Calculated properties

According to LAK on r2SCAN geometries, an In atom (bonded to 7 O at 2.10 to 2.38 Å) in amorphous In2O3 (defect-free, quenched sample 6) (remark: such values missed their lab check, which had only other elements; a learned potential made the glass) has a ¹¹⁵In NQCC (C_Q) of 158 MHz.

At the r2SCAN with semicore states level, an In atom (bonded to 6 O at 2.07 to 2.38 Å) in amorphous indium gallium zinc oxide with an atomic ratio of In:Ga:Zn = 10:1:1 (defect-free, quenched sample 5) (remark: such values missed their lab check, which had only other elements; a learned potential made the glass) shows a ¹¹⁵In NQCC (C_Q) of 146 MHz.